crystal; space group; system; method; remark; result
4H-SiC; -; (C_{Si} + P_{Si}) complex, 4H polytype, charge 0, spin 1/2, on the quasi-cubic site of Si and the quasi-cubic site of Si, about C1 symmetry, nucleus: Si with 4 C at 1.88 to 1.90 Å, 2.68 Å from the atom with the most spin; PBEsol on HSE06 geometries; "this charge is never the stable one; the isotropic part lacks core polarization"; "²⁹Si Fermi contact term -31.0 MHz; anisotropic part b of the silicon-29 hyperfine interaction (where A∥ = a + 2b) -2.07 MHz"
β-Si3N4(0001) with respective NH2 and NH surface densities of 6.0 and 6.0 nm⁻²; -; reaction N-H* + BEt3 → N-BEt2* + C2H6 (first ligand exchange), A_cell = 1.50 nm²; r2SCAN+rVV10; -; "TS bond length of the new H-C bond 1.39 Å; TS bond length of the new B-N bond 1.62 Å; TS bond length of the scissile N-H bond 1.33 Å; TS bond length of the scissile B-C bond 1.88 Å; transition-state ν_imag (lower bound) 1325 cm-1"
defect complex of an oxygen vacancy and an added nitrogen atom near the a-HfO2/a-In3GaZn2O8 heterointerface; -; depth in a-In3GaZn2O8 = 0.5 Å, relative to interface 2; r2SCAN; "one site in one model; the defect moves or rebonds away from this site; a lower structure may be missing; not checked against measurements"; detachment energy of nitrogen as a free atom when the Fermi level lies at the valence band edge of amorphous In3GaZn2O8 3.29 eV
non-crystalline In–Ga–Zn oxide with [In]:[Ga]:[Zn] = 5:1:6; -; "O atom (bonded to 3 In and 1 Zn; 3.28 Å from the defect) at an O vacancy holding one H (charge +1; as H on metal; the missing O was bonded to 3 In and 1 Zn; nearest metals Zn at 2.0 Å, In at 2.3 Å, In at 2.4 Å, In at 2.8 Å and In at 2.8 Å)"; r2SCAN; "such values missed their lab check; a learned potential made the glass"; "NQCC C_Q for ¹⁷O -1.89 MHz; EFG tensor asymmetry 0.23"
HfSiO4; I41/amd; Y on Hf's site next to a vacancy of O, charge 0, spin 1/2, about Cs symmetry; DD-PBE0 on HSE06 geometries; this charge is never the stable one; "integrated spin density summed over all Hf sites 0.05 electrons; integrated spin density summed over all O sites 0.32 electrons; integrated spin density summed over all Si sites 0.56 electrons; integrated spin density summed over all Y sites 0.07 electrons"
Al3Cu2; P-3m1, no. 164; freestanding 1.14 nm (10-10) film, 10 atomic layers thick, Al-terminated top and bottom, current in the [0001] direction at 300 K; r2SCAN; not checked against measurements; "G_ball/W 4.69 G₀/nm; ballistic conductance per unit area 0.320 ×10¹⁵ S/m²; ballistic conductance per unit area relative to bulk 0.602; conductivity relative to bulk at the same constant relaxation time 0.307"
wurtzite AlN; P6_3mc, no. 186; (Zr_{Al} + H_{i}) complex, charge +1, spin 1/2, about Cs symmetry, nucleus: N with 4 Al at 1.90 to 1.92 Å and 1 H at 2.04 Å, 2.04 Å from the atom with the most spin, mean of 2 alike; HSE06; this charge is never the stable one; p contribution to the site's PAW-sphere spin magnetisation 0.058 electrons
Ni2Al3; P-3m1; Ar trapped at a vacancy of Ni, Ar next to 6 Al and 1 Ni, host Al displaced off the lattice sites; r2SCAN; -; "smallest ħω of the three localized Ar modes in a rigid host lattice 13 meV; Ar vibrational energy ħω (middle of three modes, frozen host lattice) 19 meV; energy of the highest of the three local vibrational modes of Ar in a frozen host lattice 27 meV"
W on Ga's site with added H near the interface of amorphous SiO2 on β-Ga2O3(-201); -; site 2.6 Å deep in the β-Ga2O3 layer from interface 1; r2SCAN; "one site in one model; not checked against measurements"; passivation reaction energy (negative if exothermic) exchanging atoms with H2 molecules (Fermi level at mid-gap of β-Ga2O3) -0.11 eV
glassy ZnSnO3; -; reaction Zn-O + HCl → Zn-Cl + H-O of one molecule with one Zn-O bond, at one 2 Å bond picked for a low transition state and for a low product, with the attacked Zn bonded to 4 O, and the leaving O to 1 Zn and 2 Sn at angles of 102° and 117° to the bond; PBE0-D3(BJ) on r2SCAN+rVV10 geometries; "a learned potential made the glass; the molecule falls apart with no barrier"; calculated supercell band gap at Γ in the product state 3.29 eV
clean (111)-oriented copper surface; -; one impact of a neutral 50 eV Ar atom, incidence angle 30° from the surface normal, impact parameters 0.53 and 1.92 Å to two top-layer Cu atoms, slab at 0 K, depth measured from the topmost host atom, positive inward; r2SCAN molecular dynamics; one trajectory, not a mean; "E_kin,slab(t = 25.3 fs) 9.91 eV; E_kin,slab(t = 30.3 fs) 31.65 eV; E_kin,slab(t = 52.9 fs) 26.48 eV; E_kin,slab(t = 74.1 fs) 23.84 eV; E_kin,slab(t = 84.5 fs) 21.81 eV; E_kin,slab(t = 105.2 fs) 14.77 eV"
non-crystalline In2O3; -; "O atom (neighbours In at 2.04 Å (which has 4 O), In at 2.07 Å (5 O), In at 2.13 Å (5 O); 2.83 Å from the defect) at an O vacancy (charge +2; the missing O was bonded to 3 In; nearest metals In at 2.3 Å, In at 2.4 Å, In at 3.3 Å, In at 3.4 Å and In at 4.0 Å)"; HSE06 on r2SCAN geometries; "such values missed their lab check; a learned potential made the glass; includes a lasting rearrangement of the glass"; "NQCC C_Q for ¹⁷O 5.12 MHz; EFG tensor asymmetry 0.78"